Relaxed structures from a DFT study of Au on Al's site in YAl3N4 (Cm)

They can include metastable forms and reference structures, such as a clean host or a free molecule. Learned potentials proposed many of the starting structures, and made any amorphous part.

A periodic cell (Al26AuN36Y9, charge +3, net moment 1 μB), relaxed in HSE06 with forces of up to 0.14 eV/Å left:
72
Lattice="0 -9.8123 0 9.1326 0 5.0285 -8.6343 -4.9061 5.0669" pbc="T T T"
Y -0.04 -9.851 0.071
N 0.177 -8.134 1.271
N 0.14 -4.859 1.261
N 0.333 -1.684 1.503
Al 2.131 -1.611 1.668
Al 1.936 -8.101 1.972
Al 1.846 -4.888 2.014
Al -1.411 -8.082 2.269
Al -1.354 -4.918 2.367
Al -1.325 -1.764 2.403
N -1.64 -9.847 3.05
N 4.713 -8.181 3.393
N -1.18 -6.537 3.368
N 4.723 -4.931 3.389
N -1.214 -3.326 3.496
N 4.487 -1.652 3.486
N 1.593 -7.904 3.807
N -4.702 -9.832 3.893
Au 0.252 -9.486 3.905
N -4.57 -6.522 3.947
N 1.306 -4.887 3.915
N -4.657 -3.308 3.851
N 7.163 -3.252 3.953
N 7.164 -0.066 3.977
Al 6.296 -8.204 4.443
Al 0.444 -6.564 4.378
Al -5.514 -4.914 4.376
Al 6.31 -4.929 4.44
Al -5.477 -11.55 4.533
Al -5.429 -8.117 4.495
Al 6.186 -1.673 4.493
Al 0.148 -3.706 4.662
Y 2.797 -11.364 5.041
Y -2.727 -9.835 4.987
Y -2.642 -6.545 5.01
Y 3.242 -4.926 4.992
Y -2.821 -3.354 5.019
Y 3.326 -8.223 5.098
N 0.825 -10.039 6.103
N -2.621 -11.492 6.307
N 3.688 -9.983 6.298
N 3.295 -3.205 6.253
N -2.596 -8.196 6.357
N 6.007 -8.119 6.391
N 3.355 -6.528 6.379
N -2.538 -4.952 6.407
N -5.725 -4.851 6.4
N 6.008 -4.908 6.449
N 6.137 -1.783 6.432
N -5.778 -11.41 6.452
N -5.734 -8.197 6.457
N 0.095 -6.587 6.508
N 0.084 -3.329 6.54
N -0.134 -9.915 6.795
Al 5.024 -3.261 7.01
Al 5.402 -9.89 7.059
Al 5.063 -6.521 7.087
Al -1.065 -11.709 7.21
Al -1.007 -8.019 7.22
Al -0.88 -4.996 7.21
Al -4.063 -11.458 7.488
Al -4.043 -8.193 7.525
Al 1.89 -6.575 7.478
Al -4.022 -4.919 7.528
Al 1.945 -3.304 7.522
Al 2.755 -9.855 7.85
N 2.107 -11.485 8.482
N 2.109 -8.207 8.49
N 1.942 -4.945 8.502
N -1.443 -11.501 9.011
Y 0.541 -11.409 9.993
Y 0.523 -8.133 10.034

A periodic cell (Al26AuN36Y9, charge +2, net moment 2 μB), relaxed in HSE06 with forces of up to 0.37 eV/Å left:
72
Lattice="0 -9.8123 0 9.1326 0 5.0285 -8.6343 -4.9061 5.0669" pbc="T T T"
Y -0.05 -9.843 0.052
N 0.183 -8.123 1.237
N 0.132 -4.863 1.259
N 0.323 -1.696 1.439
Al 2.111 -1.618 1.656
Al 1.898 -8.094 1.981
Al 1.84 -4.884 2.013
Al -1.338 -8.095 2.311
Al -1.36 -4.911 2.369
Al -1.289 -1.729 2.407
N -1.457 -9.809 3.095
N 4.685 -8.179 3.405
N -1.196 -6.52 3.379
N 4.704 -4.927 3.393
N -1.231 -3.311 3.479
N 4.508 -1.661 3.472
N 1.491 -7.874 3.782
N -4.668 -9.84 3.861
N 7.163 -6.591 3.947
N -4.59 -6.53 3.931
N 1.296 -4.839 3.917
N -4.645 -3.308 3.864
N 7.147 -3.253 3.943
N 7.152 -0.054 3.967
Au 0.378 -9.778 4.227
Al 0.415 -6.526 4.384
Al -5.518 -4.914 4.374
Al 6.294 -4.926 4.439
Al -5.468 -11.523 4.515
Al -5.431 -8.155 4.456
Al 6.278 -8.199 4.458
Al 6.196 -1.667 4.49
Al 0.167 -3.601 4.636
Y 2.848 -11.395 5.029
Y -2.679 -9.837 4.966
Y 3.225 -8.236 5.049
Y -2.67 -6.549 5.006
Y 3.228 -4.935 4.999
Y -2.81 -3.34 5.03
N -2.632 -11.482 6.317
N 0.979 -10.017 6.277
N 3.71 -9.964 6.255
N -2.613 -8.2 6.341
N 3.312 -3.227 6.276
N -5.785 -11.404 6.45
N -5.742 -8.202 6.44
N 6.055 -8.127 6.424
N 3.355 -6.562 6.361
N -2.558 -4.952 6.404
N -5.738 -4.856 6.407
N 6.003 -4.911 6.447
N 0.086 -6.582 6.506
N 0.075 -3.313 6.54
N 6.153 -1.754 6.452
N -0.151 -9.88 6.835
Al 5.365 -9.868 7.041
Al 5.043 -3.26 7.026
Al 5.068 -6.547 7.074
Al -1.046 -11.636 7.203
Al -1.001 -8.067 7.193
Al -0.893 -4.986 7.196
Al -4.077 -11.455 7.485
Al -4.05 -8.2 7.509
Al 1.888 -6.584 7.47
Al -4.036 -4.918 7.528
Al 1.934 -3.306 7.519
Al 2.63 -9.878 7.726
N 2.113 -11.502 8.49
N 2.103 -8.222 8.47
N 1.943 -4.952 8.489
Y 0.524 -11.407 9.977
Y 0.512 -8.146 10.009

A periodic cell (Al26AuN36Y9, charge +1, net moment 1 μB), relaxed in HSE06 with forces of up to 0.24 eV/Å left:
72
Lattice="0 -9.8123 0 9.1326 0 5.0285 -8.6343 -4.9061 5.0669" pbc="T T T"
Y -0.002 -9.811 0.001
N 0.16 -8.142 1.306
N 0.136 -4.909 1.329
N 0.165 -1.673 1.301
Al 1.89 -8.148 2
Al 1.888 -1.667 2.003
Al 1.848 -4.907 2.067
Al -1.349 -8.083 2.361
Al -1.358 -4.905 2.429
Al -1.34 -1.726 2.362
N -1.181 -9.809 3.189
N 4.679 -8.173 3.434
N -1.249 -6.529 3.443
N 4.707 -4.907 3.435
N -1.247 -3.281 3.443
N 4.683 -1.643 3.434
N 1.35 -7.971 3.844
N 1.281 -4.907 3.945
N 1.36 -1.849 3.852
N -4.556 -9.812 3.982
N 7.186 -6.558 3.969
N -4.615 -6.528 3.963
N -4.614 -3.282 3.965
N 7.188 -3.255 3.972
Al -5.472 -11.451 4.49
Al -5.471 -8.174 4.49
Al 6.299 -8.181 4.458
Al 0.354 -6.476 4.472
Al -5.517 -4.906 4.464
Al 6.31 -4.907 4.468
Al 0.355 -3.336 4.473
Al 6.3 -1.63 4.456
Au 0.322 -9.789 4.654
Y -2.603 -9.812 4.998
Y 3.208 -4.912 5.032
Y -2.716 -13.084 5.074
Y 3.186 -11.419 5.055
Y 3.181 -8.201 5.053
Y -2.718 -6.546 5.074
N -2.557 -11.405 6.384
N 3.396 -9.812 6.417
N -2.558 -8.223 6.385
N 3.355 -6.551 6.366
N -2.57 -4.909 6.41
N 3.357 -3.264 6.366
N -5.792 -11.434 6.503
N -5.794 -8.193 6.503
N 6.025 -8.162 6.492
N 0.095 -6.544 6.518
N -5.821 -4.908 6.505
N 6.016 -4.905 6.492
N 0.097 -3.271 6.518
N 6.032 -1.649 6.495
N 0.144 -9.814 6.833
Al 5.1 -9.811 7.125
Al 5.054 -6.531 7.124
Al 5.054 -3.279 7.125
Al -0.874 -11.466 7.19
Al -0.875 -8.162 7.191
Al -0.867 -4.906 7.158
Al -4.039 -11.433 7.51
Al -4.04 -8.194 7.509
Al 1.895 -6.541 7.501
Al -4.055 -4.908 7.518
Al 1.897 -3.274 7.502
Al 1.952 -9.815 7.582
N 2.064 -11.467 8.507
N 2.065 -8.162 8.505
N 1.993 -4.908 8.485
N -1.434 -4.905 9.024
Y 0.517 -11.429 10.048
Y 0.518 -8.203 10.048

A periodic cell (Al26AuN36Y9, net moment 2 μB), relaxed in HSE06:
72
Lattice="0 -9.8123 0 9.1326 0 5.0285 -8.6343 -4.9061 5.0669" pbc="T T T"
N 0.161 -8.143 1.288
N 0.144 -4.906 1.321
N 0.163 -1.664 1.294
Al 1.881 -8.144 2
Al 1.882 -1.663 2.005
Al 1.854 -4.905 2.057
Al -1.34 -8.129 2.37
Al -1.345 -4.907 2.426
Al -1.338 -1.682 2.374
N -1.318 -9.809 3.221
N 4.687 -8.184 3.432
N -1.235 -6.537 3.424
N 4.699 -4.909 3.434
N -1.234 -3.275 3.425
N 4.689 -1.637 3.431
N 1.382 -7.967 3.825
N 1.388 -1.845 3.836
N 1.278 -4.902 3.934
N -4.574 -9.81 3.985
N 7.169 -6.562 3.979
N -4.607 -6.531 3.962
N -4.608 -3.28 3.963
N 7.174 -3.252 3.98
Al 0.372 -6.496 4.445
Al -5.474 -11.449 4.492
Al -5.476 -8.175 4.492
Al 6.299 -8.184 4.465
Al -5.508 -4.906 4.466
Al 6.302 -4.907 4.471
Al 0.37 -3.312 4.452
Al 6.301 -1.628 4.463
Au 0.362 -9.782 4.711
Y -2.628 -9.818 5.025
Y 3.197 -4.906 5.028
Y 3.204 -11.422 5.057
Y 3.199 -8.2 5.053
Y -2.697 -6.547 5.061
Y -2.699 -3.274 5.06
N -2.56 -11.438 6.394
N 3.385 -9.811 6.422
N -2.559 -8.197 6.395
N 3.357 -6.542 6.366
N -2.565 -4.911 6.399
N 3.359 -3.27 6.368
N -5.784 -11.432 6.498
N -5.787 -8.19 6.498
N 6.012 -8.161 6.479
N 0.102 -6.549 6.52
N -5.812 -4.906 6.495
N 6.019 -4.905 6.494
N 0.101 -3.269 6.522
N 6.016 -1.649 6.479
N 0.107 -9.82 6.906
Al 5.102 -9.81 7.136
Al 5.059 -6.535 7.118
Al 5.06 -3.276 7.12
Al -0.887 -11.463 7.2
Al -0.885 -8.169 7.201
Al -0.862 -4.909 7.151
Al -4.04 -11.444 7.51
Al -4.04 -8.188 7.51
Al 1.897 -6.544 7.501
Al -4.051 -4.91 7.508
Al 1.899 -3.275 7.501
Al 1.937 -9.817 7.581
N 2.065 -11.474 8.51
N 2.062 -8.158 8.509
N 2.005 -4.91 8.481
N -1.431 -4.906 9.018
Y 0.505 -11.427 10.042
Y 0.509 -8.193 10.048
Y 0.503 -4.906 10.087

A periodic cell (Al26AuN36Y9, charge -1, net moment 1 μB), relaxed in HSE06 with forces of up to 0.11 eV/Å left:
72
Lattice="0 -9.8123 0 9.1326 0 5.0285 -8.6343 -4.9061 5.0669" pbc="T T T"
Y -0.033 -9.793 0.033
Y -0.036 -6.581 0.025
N 0.417 -8.179 1.305
N 0.181 -4.93 1.341
N 0.182 -1.676 1.276
Al 2.125 -8.114 2.03
Al 1.912 -1.663 1.995
Al 1.897 -4.897 2.073
Al -1.301 -1.678 2.391
Al -1.298 -4.945 2.461
Al -0.351 -8.189 2.934
N -1.163 -9.839 3.299
N 4.622 -8.173 3.327
N 4.74 -4.88 3.425
N -1.216 -3.29 3.426
N 4.731 -1.633 3.424
N -1.065 -6.529 3.514
N 1.36 -7.905 3.814
N 1.421 -1.86 3.797
N -4.574 -9.799 3.941
N -4.6 -6.532 3.925
N 7.175 -9.784 3.951
N 7.141 -6.577 3.994
N 1.348 -4.838 3.966
N -4.592 -3.267 3.986
N 7.178 -3.232 4.002
Al 0.411 -3.285 4.442
Al -5.471 -11.423 4.495
Al -5.461 -8.168 4.481
Al 6.203 -8.181 4.456
Al -5.496 -4.908 4.477
Al 6.32 -4.903 4.482
Al 6.314 -1.612 4.484
Al 0.515 -6.4 4.59
Au 0.42 -10.208 4.946
Y -2.607 -9.789 4.972
Y -2.662 -6.543 4.991
Y 3.253 -4.868 5.036
Y 3.227 -1.658 5.03
Y -2.673 -13.065 5.074
Y 3.205 -8.2 5.067
N 5.632 -8.188 6.26
N -2.53 -11.394 6.372
N 3.256 -9.874 6.402
N -2.542 -8.169 6.357
N 3.258 -6.498 6.354
N -2.527 -4.923 6.366
N 3.368 -3.264 6.421
N -5.692 -11.37 6.48
N -5.757 -8.187 6.482
N -5.723 -4.938 6.485
N 6.032 -4.927 6.513
N 6.023 -1.633 6.498
N 0.119 -6.518 6.586
N 0.112 -3.264 6.559
N 0.049 -9.773 7.008
Al 5.013 -9.784 7.074
Al 4.999 -6.583 7.058
Al 5.08 -3.273 7.148
Al -0.892 -11.446 7.233
Al -0.899 -8.132 7.222
Al -0.857 -4.89 7.173
Al -4.001 -11.4 7.486
Al -4.012 -8.17 7.486
Al 1.877 -6.521 7.546
Al -4.01 -4.932 7.477
Al 1.897 -3.263 7.544
Al 1.893 -9.822 7.616
N 2.068 -8.149 8.529
N 1.992 -4.895 8.541
N 2.024 -11.465 8.579
Y 0.519 -8.219 10.055

A periodic cell (Al26AuN36Y9, charge -2), relaxed in HSE06 with forces of up to 0.17 eV/Å left:
72
Lattice="0 -9.8123 0 9.1326 0 5.0285 -8.6343 -4.9061 5.0669" pbc="T T T"
Y -0.022 -9.821 0.099
N 0.145 -8.108 1.342
N 0.107 -4.916 1.307
N 0.145 -1.719 1.343
Al 1.874 -8.099 2.074
Al 1.813 -4.915 2.062
Al 1.874 -1.727 2.073
Al -1.444 -8.112 2.318
Al -1.444 -1.716 2.318
Al -1.36 -4.916 2.45
N -1.77 -9.82 2.904
N 4.674 -8.185 3.404
N -1.281 -6.56 3.444
N -1.28 -3.269 3.441
N 4.675 -1.646 3.399
N 4.682 -4.916 3.459
N 1.473 -7.815 3.891
N 1.179 -4.912 3.924
N 1.474 -2.007 3.892
N 7.194 -9.822 3.99
N 7.148 -6.57 3.995
N -4.624 -6.529 3.975
N -4.624 -3.3 3.976
N 7.151 -3.26 3.995
N -4.495 -9.818 4.093
Au 0.94 -9.817 4.182
Al 6.271 -1.655 4.45
Al -5.448 -11.429 4.512
Al -5.453 -8.211 4.512
Al 6.271 -8.176 4.453
Al 0.351 -6.507 4.468
Al -5.541 -4.915 4.497
Al 6.284 -4.914 4.495
Al 0.352 -3.316 4.467
Y -2.407 -9.825 4.991
Y 3.096 -4.916 4.988
Y -2.726 -13.086 5.083
Y 3.278 -11.429 5.131
Y 3.273 -8.214 5.132
Y -2.727 -6.557 5.086
N -2.555 -11.43 6.394
N -2.554 -8.217 6.394
N 5.924 -8.064 6.389
N 3.311 -6.489 6.391
N -2.573 -4.915 6.418
N 3.31 -3.342 6.391
N 5.923 -1.766 6.386
N -5.793 -11.421 6.5
N 3.468 -9.822 6.532
N -5.794 -8.22 6.501
N -5.834 -4.914 6.494
N 6.009 -4.914 6.515
N 0.077 -6.549 6.565
N 0.077 -3.281 6.564
N 0.082 -9.823 7.026
Al 5.016 -6.505 7.117
Al 5.015 -3.324 7.117
Al -0.881 -11.435 7.229
Al 5.284 -9.82 7.237
Al -0.879 -8.21 7.228
Al -0.877 -4.915 7.19
Al -4.049 -11.432 7.498
Al -4.049 -8.213 7.497
Al 1.873 -6.54 7.535
Al -4.089 -4.914 7.504
Al 1.873 -3.29 7.534
Al 1.92 -9.823 7.573
N 2.087 -11.486 8.535
N 2.082 -8.159 8.534
N 1.949 -4.915 8.547
Y 0.498 -11.437 10.025
Y 0.5 -8.203 10.029

A periodic cell (Al26AuN36Y9, charge -4), relaxed in HSE06 with forces of up to 0.10 eV/Å left:
72
Lattice="0 -9.8123 0 9.1326 0 5.0285 -8.6343 -4.9061 5.0669" pbc="T T T"
N 0.151 -4.905 1.079
N 0.172 -8.158 1.163
N 0.168 -1.65 1.153
Al 1.952 -4.902 1.742
Al 1.885 -8.112 1.933
Al 1.88 -1.69 1.928
Al -1.461 -4.904 2.107
Al -1.432 -8.174 2.165
Al -1.432 -1.635 2.162
N -1.522 -9.81 2.995
N -1.341 -6.524 3.07
N -1.34 -3.282 3.069
N 4.6 -4.909 3.416
N 4.573 -8.161 3.451
N 1.414 -4.893 3.489
N 4.571 -1.658 3.451
N 1.345 -1.992 3.745
N 1.359 -7.785 3.752
Al 0.321 -6.301 3.871
Al 0.32 -3.487 3.878
Au 0.794 -9.793 3.982
N -4.403 -6.518 4.019
N -4.407 -3.294 4.016
N -4.382 -9.812 4.059
N 6.955 -9.815 4.146
N 6.95 -6.535 4.138
N 6.951 -3.28 4.136
Al -5.278 -11.454 4.528
Al -5.278 -8.171 4.528
Al 6.14 -8.175 4.544
Al 6.137 -4.907 4.538
Al 6.139 -1.641 4.544
Al -5.323 -4.907 4.583
Y -2.354 -9.82 4.997
Y 3.034 -4.913 4.987
Y 3.068 -11.439 5.082
Y 3.077 -8.19 5.086
Y -2.419 -6.497 5.056
Y -2.423 -3.33 5.051
N -5.692 -11.453 6.416
N -2.492 -11.468 6.396
N -5.693 -8.168 6.417
N -2.493 -8.174 6.397
N 3.283 -6.506 6.394
N 3.278 -3.314 6.387
N 3.373 -9.818 6.451
N 5.859 -8.135 6.458
N -5.768 -4.905 6.52
N -2.599 -4.913 6.489
N 5.861 -4.905 6.46
N 5.859 -1.678 6.458
Al 5.011 -6.525 7.136
Al 5.008 -3.286 7.133
Al 5.127 -9.813 7.181
Al -0.95 -11.453 7.449
N 0.089 -9.82 7.419
Al -0.949 -8.185 7.446
Al -0.933 -4.91 7.394
N 0.088 -13.066 7.534
Al -4.032 -11.454 7.497
Al -4.034 -8.178 7.496
N 0.087 -6.568 7.512
Al -4.098 -4.91 7.558
Al 1.978 -13.101 7.709
Al 2.002 -9.817 7.69
Al 1.976 -6.534 7.708
N 2.296 -11.454 8.597
N 2.294 -8.18 8.598
N 2.264 -4.912 8.639
Y 0.482 -11.471 9.824
Y 0.479 -8.149 9.825
Y 0.46 -4.9 9.883

A periodic cell (Al26AuN36Y9, charge -3, net moment 1 μB), relaxed in HSE06 with forces of up to 0.14 eV/Å left:
72
Lattice="0 -9.8123 0 9.1326 0 5.0285 -8.6343 -4.9061 5.0669" pbc="T T T"
Y -0.007 -9.811 0.093
N 0.149 -8.093 1.328
N 0.122 -4.907 1.268
N 0.147 -1.718 1.323
Al 1.819 -4.904 2.044
Al 1.88 -8.095 2.075
Al 1.874 -1.709 2.076
Al -1.447 -8.112 2.297
Al -1.451 -1.706 2.291
Al -1.332 -4.907 2.431
N -1.885 -9.816 2.806
N 4.684 -8.19 3.394
N -1.259 -6.553 3.409
N -1.26 -3.258 3.41
N 4.682 -1.628 3.394
N 4.67 -4.91 3.469
N 1.558 -7.823 3.87
N 1.151 -4.896 3.902
N 1.535 -1.949 3.875
N 7.202 -9.813 3.993
N 7.123 -6.572 3.994
N -4.573 -6.511 3.991
N -4.574 -3.301 3.986
N 7.123 -3.242 3.99
N -4.514 -9.81 4.075
Al 0.381 -6.554 4.423
Al 0.381 -3.245 4.423
Al 6.267 -1.647 4.449
Al -5.415 -11.432 4.532
Au 0.543 -9.787 4.523
Al -5.417 -8.192 4.535
Al 6.268 -8.168 4.452
Al -5.506 -4.906 4.512
Al 6.279 -4.906 4.496
Y -2.407 -9.815 4.96
Y 3.066 -4.915 4.972
Y -2.667 -13.068 5.084
Y 3.283 -11.428 5.128
Y 3.287 -8.205 5.132
Y -2.663 -6.565 5.086
N -2.554 -11.403 6.4
N -2.557 -8.231 6.402
N 5.905 -8.031 6.365
N 3.32 -6.473 6.394
N -2.558 -4.909 6.411
N 3.316 -3.35 6.387
N 5.904 -1.786 6.361
N -5.775 -11.414 6.499
N 3.465 -9.819 6.523
N -5.779 -8.207 6.503
N -5.836 -4.905 6.505
N 6.026 -4.907 6.513
N 0.095 -6.541 6.587
N 0.093 -3.268 6.585
Al 5.028 -6.486 7.114
Al 5.025 -3.329 7.11
Al -0.873 -11.411 7.228
Al 5.296 -9.814 7.221
Al -0.871 -8.219 7.222
Al -0.86 -4.906 7.195
N 0.133 -9.817 7.329
Al -4.045 -11.427 7.505
Al -4.047 -8.204 7.506
Al 1.895 -6.53 7.544
Al -4.079 -4.909 7.496
Al 1.894 -3.291 7.542
Al 1.99 -9.818 7.646
N 2.145 -11.514 8.555
N 2.144 -8.121 8.556
N 1.985 -4.91 8.559
Y 0.496 -11.422 9.974
Y 0.495 -8.202 9.974

A periodic cell (Al26AuN36Y9), relaxed in HSE06 with forces of up to 0.13 eV/Å left:
72
Lattice="0 -9.8123 0 9.1326 0 5.0285 -8.6343 -4.9061 5.0669" pbc="T T T"
Y 0.004 -9.812 0.016
N 0.163 -8.118 1.28
N 0.134 -4.909 1.321
N 0.165 -1.696 1.279
Al 1.855 -8.124 2.044
Al 1.855 -1.687 2.044
Al 1.84 -4.905 2.071
Al -1.331 -8.094 2.357
Al -1.354 -4.91 2.427
Al -1.329 -1.724 2.355
N -1.199 -9.816 3.15
N 4.682 -8.17 3.436
N -1.255 -6.53 3.437
N 4.699 -4.907 3.439
N -1.256 -3.288 3.436
N 4.683 -1.643 3.435
N 1.314 -7.935 3.881
N 1.267 -4.903 3.944
N 1.312 -1.868 3.883
N -4.542 -9.812 3.991
N 7.201 -9.81 3.968
N 7.179 -6.551 3.96
N -4.615 -6.526 3.978
N -4.614 -3.285 3.978
N 7.18 -3.259 3.962
Al -5.468 -11.446 4.502
Au 0.396 -9.81 4.498
Al -5.468 -8.178 4.505
Al 6.302 -8.175 4.46
Al 0.359 -6.473 4.472
Al -5.521 -4.906 4.491
Al 6.301 -4.905 4.469
Al 0.359 -3.335 4.471
Al 6.302 -1.634 4.459
Y -2.568 -9.808 4.982
Y 3.188 -4.912 5.028
Y -2.709 -13.084 5.077
Y 3.18 -11.452 5.051
Y 3.178 -8.18 5.051
Y -2.709 -6.541 5.077
N -2.55 -11.404 6.378
N 3.387 -9.817 6.398
N -2.552 -8.218 6.381
N 3.361 -6.54 6.376
N -2.572 -4.906 6.42
N 3.361 -3.281 6.375
N -5.786 -11.428 6.512
N -5.788 -8.194 6.513
N 6.019 -8.162 6.489
N 0.096 -6.535 6.538
N -5.838 -4.905 6.538
N 6.017 -4.907 6.493
N 0.097 -3.274 6.537
N 6.024 -1.652 6.489
N 0.153 -9.809 6.822
Al 5.088 -9.811 7.121
Al 5.059 -6.532 7.131
Al 5.058 -3.283 7.131
Al -0.863 -11.45 7.176
Al -0.863 -8.171 7.175
Al -0.866 -4.904 7.172
Al -4.034 -11.431 7.504
Al -4.035 -8.197 7.506
Al 1.902 -6.542 7.512
Al -4.064 -4.907 7.521
Al 1.901 -3.277 7.511
Al 1.95 -9.816 7.561
N 2.08 -11.465 8.505
N 2.08 -8.168 8.506
N 1.998 -4.909 8.499
Y 0.515 -11.421 10.027
Y 0.516 -8.208 10.029

A periodic cell (Al26AuN36Y9, charge +2), relaxed in HSE06 with forces of up to 0.18 eV/Å left:
72
Lattice="0 -9.8123 0 9.1326 0 5.0285 -8.6343 -4.9061 5.0669" pbc="T T T"
Y -0.041 -0.051 0.047
N 0.169 -8.143 1.223
N 0.14 -4.861 1.258
N 0.359 -1.661 1.524
Al 2.156 -1.622 1.637
Al 1.898 -8.128 1.939
Al 1.851 -4.9 2.004
Al -1.347 -8.094 2.308
Al -1.353 -4.906 2.364
Al -1.271 -1.689 2.457
N -1.494 -9.767 3.174
N 4.675 -8.19 3.417
N -1.181 -6.512 3.369
N 4.708 -4.942 3.384
N -1.192 -3.304 3.494
N 4.493 -1.657 3.478
N 1.48 -7.971 3.744
N -4.659 -3.288 3.842
N -4.695 -9.823 3.855
N -4.573 -6.526 3.93
N 1.324 -4.903 3.911
N 7.155 -3.254 3.949
N 7.158 -0.057 3.962
Al 6.286 -8.193 4.441
Al -5.441 -8.149 4.45
Al 0.432 -6.565 4.368
Al -5.51 -4.909 4.353
Al 6.309 -4.931 4.419
Al -5.492 -11.501 4.479
Au 0.193 -9.526 4.48
Al 6.195 -1.665 4.492
Al 0.158 -3.722 4.657
Y -2.767 -9.855 5.014
Y -2.647 -6.577 5.011
Y 3.257 -4.93 5.008
Y -2.82 -3.367 5.007
Y 2.8 -11.38 5.059
Y 3.219 -8.252 5.07
N -2.662 -11.537 6.311
N 3.738 -9.976 6.258
N 1.108 -9.934 6.292
N 3.322 -3.21 6.267
N -5.799 -11.418 6.442
N -5.726 -8.215 6.441
N -2.603 -8.208 6.365
N 6.064 -8.115 6.411
N 3.355 -6.566 6.366
N -2.552 -4.966 6.397
N -5.718 -4.855 6.384
N 6.007 -4.903 6.444
N 0.093 -6.601 6.485
N 0.094 -3.339 6.516
N 6.192 -1.734 6.471
N -0.173 -9.936 6.678
Al 5.054 -3.239 7.016
Al -1.029 -11.632 7.132
Al 5.37 -9.854 7.063
Al 5.075 -6.544 7.074
Al -0.966 -8.134 7.19
Al -0.89 -5.008 7.193
Al -4.086 -11.481 7.487
Al -4.042 -8.197 7.523
Al 1.876 -6.583 7.467
Al -4.023 -4.922 7.529
Al 1.937 -3.291 7.512
Al 2.547 -9.821 7.667
N 2.083 -11.472 8.466
N 2.076 -8.181 8.515
N 1.945 -4.94 8.478
N -1.455 -11.491 8.969
Y 0.518 -11.409 9.972
Y 0.501 -8.109 10.059

A periodic cell (Al26AuN36Y9, charge +1, net moment 3 μB), relaxed in HSE06:
72
Lattice="0 -9.8123 0 9.1326 0 5.0285 -8.6343 -4.9061 5.0669" pbc="T T T"
Y 0 -0.002 -0.001
N 0.147 -8.147 1.319
N 0.13 -4.91 1.325
N 0.152 -1.672 1.311
Al 1.894 -8.145 2.005
Al 1.892 -1.672 2.001
Al 1.844 -4.908 2.066
Al -1.368 -8.056 2.361
Al -1.358 -4.905 2.432
Al -1.356 -1.751 2.359
N -1.124 -9.809 3.167
N 4.692 -8.173 3.421
N -1.245 -6.529 3.448
N 4.705 -4.908 3.439
N -1.244 -3.281 3.446
N 4.693 -1.643 3.423
N 1.381 -7.964 3.84
N 1.385 -1.862 3.838
N 1.275 -4.906 3.943
N -4.553 -9.813 3.976
N 7.186 -6.559 3.973
N -4.614 -6.528 3.966
N -4.615 -3.282 3.966
N 7.187 -3.255 3.976
Al -5.47 -11.45 4.489
Al -5.469 -8.176 4.488
Al 6.303 -8.182 4.452
Al 0.363 -6.485 4.477
Al -5.519 -4.906 4.463
Al 6.309 -4.907 4.473
Al 0.36 -3.33 4.477
Al 6.303 -1.631 4.454
Au 0.31 -9.778 4.717
Y 3.206 -11.433 5.047
Y -2.587 -9.813 4.981
Y 3.21 -8.186 5.048
Y 3.203 -4.906 5.027
Y -2.717 -13.082 5.076
Y -2.717 -6.546 5.077
N -2.564 -11.397 6.373
N 3.379 -9.813 6.402
N -2.566 -8.233 6.375
N 3.353 -6.541 6.369
N -2.564 -4.909 6.409
N 3.354 -3.267 6.369
N -5.797 -11.43 6.497
N -5.797 -8.199 6.495
N 6.014 -8.164 6.492
N 0.092 -6.548 6.52
N -5.828 -4.907 6.499
N 6.016 -4.905 6.5
N 0.094 -3.267 6.52
N 6.02 -1.645 6.494
N 0.126 -9.814 6.875
Al 5.082 -9.812 7.124
Al 5.048 -6.526 7.128
Al 5.05 -3.282 7.127
Al -0.885 -11.46 7.193
Al -0.886 -8.168 7.194
Al -0.862 -4.907 7.157
Al -4.04 -11.428 7.504
Al -4.041 -8.2 7.505
Al 1.892 -6.544 7.501
Al -4.052 -4.908 7.511
Al 1.893 -3.269 7.502
Al 1.95 -9.814 7.578
N 2.063 -11.465 8.51
N 2.065 -8.163 8.507
N 1.988 -4.907 8.484
N -1.429 -4.906 9.024
Y 0.516 -11.437 10.048
Y 0.519 -8.196 10.046

A periodic cell (Al26AuN36Y9, charge +3, net moment 1 μB), relaxed in DD-RSH-CAM with forces of up to 0.15 eV/Å left:
72
Lattice="0 -9.8123 0 9.1326 0 5.0285 -8.6343 -4.9061 5.0669" pbc="T T T"
Y -0.037 -9.837 0.061
N 0.175 -8.13 1.273
N 0.143 -4.863 1.259
N 0.324 -1.679 1.489
Al 2.121 -1.607 1.65
Al 1.932 -8.097 1.975
Al 1.845 -4.882 2.015
Al -1.415 -8.088 2.267
Al -1.35 -4.922 2.364
Al -1.33 -1.762 2.391
N -1.662 -9.85 3.038
N 4.72 -8.18 3.392
N -1.181 -6.541 3.364
N 4.719 -4.933 3.395
N -1.213 -3.326 3.488
N 4.51 -1.654 3.484
N 1.601 -7.897 3.807
N -4.709 -9.833 3.898
Au 0.262 -9.485 3.869
N -4.57 -6.519 3.944
N 1.3 -4.891 3.915
N -4.653 -3.305 3.855
N 7.166 -3.26 3.952
N 7.166 -0.057 3.979
Al 6.298 -8.197 4.443
Al 0.444 -6.569 4.36
Al -5.511 -4.912 4.378
Al 6.307 -4.93 4.437
Al -5.478 -11.554 4.542
Al -5.429 -8.112 4.497
Al 6.2 -1.675 4.493
Al 0.137 -3.719 4.658
Y 2.832 -11.367 5.046
Y -2.733 -9.838 4.979
Y -2.646 -6.554 5.01
Y 3.231 -4.924 4.995
Y -2.817 -3.349 5.019
Y 3.324 -8.221 5.089
N 0.816 -10.051 6.162
N -2.625 -11.492 6.309
N 3.687 -9.972 6.308
N 3.303 -3.211 6.263
N -2.596 -8.201 6.353
N 6.007 -8.111 6.388
N 3.353 -6.532 6.376
N -2.544 -4.953 6.4
N -5.726 -4.851 6.404
N 6.008 -4.914 6.448
N 6.129 -1.782 6.431
N -5.782 -11.41 6.457
N -5.733 -8.189 6.46
N 0.091 -6.581 6.519
N 0.08 -3.333 6.535
N -0.152 -9.919 6.814
Al 5.034 -3.267 7.015
Al 5.408 -9.882 7.054
Al 5.058 -6.519 7.084
Al -1.075 -11.721 7.21
Al -1.017 -8.004 7.223
Al -0.892 -4.997 7.211
Al -4.065 -11.457 7.49
Al -4.039 -8.196 7.524
Al 1.893 -6.575 7.479
Al -4.017 -4.918 7.527
Al 1.957 -3.308 7.53
Al 2.767 -9.852 7.864
N 2.119 -11.487 8.483
N 2.116 -8.202 8.495
N 1.954 -4.946 8.501
N -1.441 -11.499 9.007
Y 0.542 -11.416 9.989
Y 0.522 -8.137 10.032
